trigonal In₂HfF₆ in P3̄m1, no. 164 by r2SCAN+rVV10 -> ⟨q_Bader⟩(In) 0.87 e, ⟨q_Bader⟩(Hf) 2.92 e, ⟨q_Bader⟩(F) -0.78 e
rhombohedral VTe₂ in R3m, no. 160 by r2SCAN+rVV10 -> slope of ln(magnetic moment) vs. ln(volume) 0.15, modulus of hydrostatic compression 26.0 GPa
monoclinic KLaSiTe₄ in P2₁, no. 4 by r2SCAN+rVV10 -> ΔHf -1.05 eV atom⁻¹
Sc5Rh4Si6 in Immm by DFT (r2SCAN) (remark: metallic, and in good metals electrons carry most of the heat) -> B/G ratio 1.94, longitudinal elastic wave velocity (vl) 6.58 km s⁻¹, transverse elastic wave velocity vt 3.64 km s⁻¹, average acoustic velocity 4.05 km s⁻¹, characteristic Debye temperature Θ 475 K, minimal lattice thermal conductivity (k_min) 1.2 W/m·K
monoclinic NiCoP₄O₁₂ in C2/c, no. 15 by r2SCAN+U -> slope of Eg versus pressure -7.2 meV/GPa, theoretical ∂Eg/∂(ln V) 0.50 eV, theoretical direct band gap deformation potential ∂Eg,dir/∂ln V 0.42 eV, slope of ln(magnetic moment) vs. ln(volume) -0.01, modulus of hydrostatic compression 70.0 GPa
tetragonal NaPuW₂O₈ in I4̄, no. 82 by DFT (r2SCAN) -> hole effective mass in the ab plane 30 m0
K3Sr2PtO6 in C2/m by hybrid DFT (HSE06) -> theoretical smallest direct band-gap energy Eg,dir 1.27 eV
Mg12In3Al in P4/mmm by DFT (r2SCAN) -> main component Vzz of the EFG tensor at Al -0.04 ×10²¹ V/m², (Vxx − Vyy)/Vzz at the Al site 0.00, magnitude of the Al quadrupole coupling constant 0.155 MHz, highest ν_NQR(Al) 0.047 MHz
CrHf3S6 in R-3 by DFT (r2SCAN) -> size of the spin moment per chromium atom with spin-orbit interaction included 3.52 μB
rhombohedral CuNbO₃ in R3̄c, no. 167 by DFT (r2SCAN) -> B/G ratio 3.78, longitudinal elastic wave velocity (vl) 7.09 km s⁻¹, transverse elastic wave velocity vt 3.13 km s⁻¹, average acoustic velocity 3.54 km s⁻¹, characteristic Debye temperature Θ 473 K, minimal lattice thermal conductivity (k_min) 1.5 W/m·K
monoclinic C₂P₄O₄S₄F₄ in P2/c, no. 13 by r2SCAN+rVV10 -> effective mass of electrons 2.80 m0
orthorhombic Ba₂SrZn₂ in Cmmm, no. 65 by DFT (r2SCAN) -> bulk modulus K 12 GPa
rhombohedral ordered Cs₀.₅Na₀.₅TcO₄ in R3̄m, no. 166 by DFT (r2SCAN) -> closest Tc–O contact distance 1.71 angstrom, closest Na–O contact distance 2.52 angstrom, closest Cs–O contact distance 3.00 angstrom
monoclinic AuSn₄Te₂Se in P2/m, no. 10 by r2SCAN+rVV10 -> worst-axis ρ0λ 20.1 ×10⁻¹⁶ Ω m²
CsCl-type KI by r2SCAN+rVV10 -> average Bader volume of K 22.9 Å3, average Bader volume of I 53.3 Å3
tetragonal Ba₂MgO₂Cl₂ in I4/mmm, no. 139 by hybrid DFT (HSE06) -> theoretical band gap 4.78 eV
tetragonal TiVMoRh in P4mm, no. 99 by DFT (r2SCAN) -> absorption cross section per unit volume of a small sphere in water from 400 to 700 nm 10 μm²/μm³, absorption cross section per unit volume of a small sphere in water from 700 to 1350 nm 2.2 μm²/μm³
hexagonal Zr₃Ru₂RhGa₃ in P6̄2m, no. 189 by DFT (r2SCAN) -> Zr 4d contribution to N(EF) in states per eV per Zr atom 0.71, Ru 4d contribution to N(EF) in states per eV per Ru atom 0.61, Rh 4d contribution to N(EF) in states per eV per Rh atom 0.68, Ga 4s contribution to N(EF) in states per eV per Ga atom 0.028, Ga 4p contribution to N(EF) in states per eV per Ga atom 0.49
GaSb3(PO4)6 in R3 by DFT (r2SCAN) -> Ga 4s PDOS per atom integrated over occupied states 0.5, centre of gravity of the occupied Ga 4s states with respect to the top of the valence band -7.59 eV, Ga 4p PDOS per atom integrated over occupied states 0.8, centre of gravity of the occupied Ga 4p states with respect to the top of the valence band -5.13 eV, Sb 5s PDOS per atom integrated over occupied states 0.7, centre of gravity of the occupied Sb 5s states with respect to the top of the valence band -10.26 eV
ScRuRhGa in Pmmm by DFT (r2SCAN) -> ΔHf -0.79 eV atom⁻¹
orthorhombic CaMg₂ZnF₈ in Cmmm, no. 65 by DFT (r2SCAN) -> ⟨q_Bader⟩(Ca) 1.68 e, ⟨q_Bader⟩(Mg) 1.80 e, ⟨q_Bader⟩(Zn) 1.53 e, ⟨q_Bader⟩(F) -0.85 e
monoclinic CsK₂BAs₂ in C2/c, no. 15 by r2SCAN+rVV10 -> closest B–As contact distance 1.87 angstrom, closest K–B contact distance 3.14 angstrom, closest Cs–B contact distance 3.44 angstrom
Ca2(HF)2(AsF6)(HF2)2F in P4322 by DFT (r2SCAN) -> As 4s PDOS per atom integrated over occupied states 0.6, centre of gravity of the occupied As 4s states with respect to the top of the valence band -8.87 eV, As 4p PDOS per atom integrated over occupied states 0.9, centre of gravity of the occupied As 4p states with respect to the top of the valence band -5.13 eV, H 1s PDOS per atom integrated over occupied states 0.3, centre of gravity of the occupied H 1s states with respect to the top of the valence band -4.89 eV
monoclinic C₁₆H₁₄N₂O in P2₁/m, no. 11 by r2SCAN+rVV10 -> energy separation between the two highest valence bands 0.45 eV
rhombohedral Ca₂PdGa in R3m, no. 160 by r2SCAN+rVV10 -> intraband plasma frequency 4.49 eV, rms band velocity at the Fermi level 5.60 ×10⁵ m/s, ρλ 15.1 ×10⁻¹⁶ Ω m², lowest free-carrier plasma energy 4.23 eV, maximum Drude plasma frequency 4.61 eV, ρλ product along the best axis 14.5 ×10⁻¹⁶ Ω m²
triclinic Sr₂RhIrO₈ in P1̄, no. 2 by hybrid DFT (HSE06) -> theoretical band gap 1.03 eV
tetragonal LaCoP₂ in P4/nmm, no. 129 by DFT (r2SCAN) -> theoretical density 5.95 g/cc
β-MgSO₄ by r2SCAN shifted to the HSE06 gap -> refractive index in the long-wavelength limit 1.59, optical dielectric constant 2.52, n at 589 nm 1.60, optical anisotropy Δn in the long-wavelength limit 0.017, 589 nm birefringence 0.018, Vd 91 [measured: MgSO4 (phase not stated): refractive index = 1.56 (293 K)]
trigonal BaCaSnCl₆ in P3̄1c, no. 163 by r2SCAN+rVV10 -> average Bader volume of Ba 28.4 Å3, average Bader volume of Ca 13.1 Å3, average Bader volume of Sn 22.2 Å3, average Bader volume of Cl 36.4 Å3
tetragonal KAg₂PS₄ in I4̄2m, no. 121 by DFT (r2SCAN) -> m*_DOS (electrons) 0.27 m0, effective density of states in the conduction band at 300 K 3.4e+18 cm^-3, ΔE to next CB 1.75 eV, effective mass of holes 0.61 m0, hole density-of-states effective mass 0.59 m0, effective DOS Nv (T = 300 K) 1.1e+19 cm^-3
hexagonal Ca₂PdGe₃ in P6/mmm, no. 191 by DFT (r2SCAN) -> interband contribution to ε2 at 3 eV 14, interband contribution to ε2 at 5 eV 7.2
hexagonal Nb₂VB₆ in P6/mmm, no. 191 by DFT (r2SCAN) -> Nb 4d PDOS per atom integrated over occupied states 4.1, centroid of the occupied Nb 4d PDOS (EF = 0) -4.63 eV, V 3d PDOS per atom integrated over occupied states 3.9, centroid of the occupied V 3d PDOS (EF = 0) -2.73 eV, B 2p PDOS per atom integrated over occupied states 2.5, centroid of the occupied B 2p PDOS (EF = 0) -6.08 eV